With DFT-r2SCAN, we obtain for SrMgAgZn₂ (No. 44) a C11 of 60.3 GPa, a C12 of 39.3 GPa, a C13 of 41.0 GPa, a C22 of 60.2 GPa, a C23 of 41.1 GPa and a C33 of 73.0 GPa.

Calculations on CoFeTi₄S₈ (No. 2) with DFT-r2SCAN yield a C24 of 3.8 GPa, a C25 of -4.6 GPa, a C26 of -13.3 GPa, a C34 of 0.3 GPa, a C35 of 10.3 GPa and a C36 of -5.3 GPa.

With DFT-r2SCAN, we obtain for Sr₂IrAuIn₄ (No. 38) a C44 of 25.1 GPa, a C55 of 24.7 GPa and a C66 of 52.0 GPa.

Calculations on Ba3Rh4In2 (C2/m) with DFT-r2SCAN yield a C11 of 78.0 GPa, a C12 of 38.4 GPa, a C13 of 41.7 GPa, a C22 of 122 GPa, a C23 of 56.4 GPa and a C33 of 84.5 GPa.

Calculations on BaAlSi4O3N5 (Cmc21) with DFT-r2SCAN yield a C44 of 93.4 GPa, a C55 of 95.8 GPa and a C66 of 46.9 GPa.

Calculations on CsLiZrS3 (Cmcm) with DFT-r2SCAN yield a C44 of 19.4 GPa, a C55 of 36.1 GPa and a C66 of 15.4 GPa.

With DFT-r2SCAN, we obtain for LaZn₃Si₂ (No. 12) a C46 of -11.9 GPa.

With DFT-r2SCAN, we obtain for CoNi3 (Pmm2) a C44 of 77.1 GPa, a C55 of 68.7 GPa and a C66 of 58.5 GPa.

With DFT-r2SCAN, we obtain for RbNbO(P2O7) (P21/c) a C46 of 1.7 GPa.

Calculations on PdV3S6 (P-1) with DFT-r2SCAN yield a C45 of -8.4 GPa, a C46 of -8.6 GPa and a C56 of -5.1 GPa.

Calculations on Ba2SnAsP (P21/m) with r2SCAN+rVV10 yield a C44 of 4.8 GPa, a C55 of 19.8 GPa, a C66 of 7.0 GPa, a C15 of 7.1 GPa, a C25 of 8.2 GPa and a C35 of 7.4 GPa.

With r2SCAN+rVV10, we obtain for MnPt₂Te₆ (No. 12) a C46 of 6.1 GPa.

With DFT-r2SCAN, we obtain for CaLaGa₃ (No. 63) a C44 of 47.4 GPa, a C55 of 48.1 GPa and a C66 of 37.9 GPa.

Calculations on Ba₃Fe₂ZrO₈ (No. 164) with r2SCAN+U yield a C11 of 167 GPa, a C12 of 62.9 GPa, a C13 of 56.1 GPa, a C33 of 225 GPa, a C44 of 35.0 GPa and a C14 of -3.7 GPa.

With DFT-r2SCAN, we obtain for BiP₄O₁₂ (No. 15) a C11 of 99.2 GPa, a C12 of 21.6 GPa, a C13 of 19.5 GPa, a C22 of 112 GPa, a C23 of 2.4 GPa and a C33 of 87.2 GPa.

Calculations on Y₂RuRh (No. 123) with DFT-r2SCAN yield a C11 of 198 GPa, a C12 of 83.2 GPa, a C13 of 74.4 GPa, a C33 of 205 GPa, a C44 of 39.7 GPa and a C66 of 39.5 GPa.

With DFT-r2SCAN, we obtain for La3MnAlS7 (P63) a C11 of 111 GPa, a C12 of 38.0 GPa, a C13 of 47.9 GPa, a C33 of 68.9 GPa and a C44 of 36.5 GPa.

With r2SCAN+U, we obtain for AgMn(PO₄)₂ (No. 2) a C44 of 39.0 GPa, a C55 of 43.3 GPa, a C66 of 62.6 GPa, a C14 of 28.1 GPa, a C15 of 26.9 GPa and a C16 of 14.4 GPa.

Calculations on NaVO(AsO₄) (No. 14) with r2SCAN+U yield a C11 of 132 GPa, a C12 of 54.9 GPa, a C13 of 50.5 GPa, a C22 of 214 GPa, a C23 of 59.0 GPa and a C33 of 156 GPa.

With DFT-r2SCAN, we obtain for VAlGe (No. 43) a C11 of 266 GPa, a C12 of 64.6 GPa, a C13 of 21.3 GPa, a C22 of 329 GPa, a C23 of 14.8 GPa and a C33 of 282 GPa.

Calculations on YMg₄Co (No. 51) with DFT-r2SCAN yield a C11 of 72.1 GPa, a C12 of 46.8 GPa, a C13 of 25.6 GPa, a C22 of 64.8 GPa, a C23 of 34.4 GPa and a C33 of 94.7 GPa.

With DFT-r2SCAN, we obtain for ErPdIn (P-62m) a C11 of 142 GPa, a C12 of 85.5 GPa, a C13 of 83.7 GPa, a C33 of 114 GPa and a C44 of 46.8 GPa.

With DFT-r2SCAN, we obtain for Sm₃AuO₆ (No. 2) a C44 of 54.4 GPa, a C55 of 76.9 GPa, a C66 of 55.6 GPa, a C14 of 6.3 GPa, a C15 of -10.9 GPa and a C16 of -6.3 GPa.

With DFT-r2SCAN, we obtain for TiZn₂Ge (No. 123) a C11 of 222 GPa, a C12 of 80.2 GPa, a C13 of 66.3 GPa, a C33 of 195 GPa, a C44 of 72.8 GPa and a C66 of 64.4 GPa.

Calculations on Fe₃Se₄S₂ (No. 6) with DFT-r2SCAN yield a C44 of 103 GPa, a C55 of 126 GPa, a C66 of 99.9 GPa, a C15 of 25.2 GPa, a C25 of -23.1 GPa and a C35 of 12.0 GPa.

Calculations on SrMoON2 (P1) with DFT-r2SCAN yield a C11 of 276 GPa, a C12 of 86.8 GPa, a C13 of 68.6 GPa, a C22 of 230 GPa, a C23 of 60.3 GPa and a C33 of 232 GPa.

Calculations on Sr₃GaIrO₇ (No. 8) with DFT-r2SCAN yield a C46 of -2.5 GPa.

Calculations on Sr₃Zn₃Al₈ (No. 71) with DFT-r2SCAN yield a C11 of 107 GPa, a C12 of 42.7 GPa, a C13 of 27.9 GPa, a C22 of 77.3 GPa, a C23 of 40.0 GPa and a C33 of 89.8 GPa.

With r2SCAN+rVV10, we obtain for C₂₁H₂₅NO₆ (No. 1) a C44 of 7.8 GPa, a C55 of 4.7 GPa, a C66 of 6.2 GPa, a C14 of 3.0 GPa, a C15 of 0.2 GPa and a C16 of -1.8 GPa.

Calculations on Zr2Ir2Al (Immm) with DFT-r2SCAN yield a C44 of 32.5 GPa, a C55 of 50.3 GPa and a C66 of 43.7 GPa.

Calculations on Fe2F5·2H2O (C2/c) with r2SCAN+U yield a C44 of 27.4 GPa, a C55 of 32.1 GPa, a C66 of 30.8 GPa, a C15 of -12.1 GPa, a C25 of 0.3 GPa and a C35 of -10.6 GPa.

Calculations on Pt7SnSi2 (I4/mmm) with DFT-r2SCAN yield a C11 of 312 GPa, a C12 of 213 GPa, a C13 of 161 GPa, a C33 of 319 GPa, a C44 of 48.3 GPa and a C66 of 132 GPa.